DFT results

aqueous [Y(C2H7O7P2)(H2O)6]²⁺, square antiprismatic, singlet, ligand bound by 2 phosphoryl O, protonated at alcohol O and phosphoryl O ×3; ligand, in any protonation state: 1-hydroxyethane-1,1-diphosphonate; B3LYP-D4/C-PCM with 12 explicit outer waters; average Y–O(phosphoryl) bond length 2.295 Å; mean Y–O(aqua) distance 2.444 Å; number of H-bonds donated to outer-shell waters 13; number of H-bonds accepted from outer-shell waters 7